At the r2SCAN shifted to the HSE06 gap+SOC level, orthorhombic TlLiNa2Cl4 in Cmcm shows a refractive index at long wavelengths of 1.76, an electronic permittivity of 3.10, a refractive index at 589 nm of 1.80, a birefringence at long wavelengths of 0.020, a birefringence at 589 nm of 0.021 and a Abbe number of 29.